DFT results

BuSH adsorbed on bare Si(100), with buckled dimers (p(2×2)), intact molecule, surface coverage 0.85 nm^-2
functional: rev-vdW-DF2//r2SCAN+rVV10
remark: the same calculation in r2SCAN+rVV10 missed its lab check
binding energy to the surface (negative if bound): -1.42 eV

H₂ adsorbate on the (101) surface of α-cristobalite SiO₂ with a single silanol coverage of 4.9 per nm², intact molecule, surface coverage 0.61 nm^-2
functional: r2SCAN+rVV10
remark: this method missed its lab check
binding energy to the surface (negative if bound): -0.07 eV

acetone adsorbed on fluorinated α-Al2O3(0001), with 15.3 bridging F per nm², coverage 0.73 per nm², intact
functional: rev-vdW-DF2//r2SCAN+rVV10
remark: not checked against measurements
binding energy to the surface (negative if bound): -0.28 eV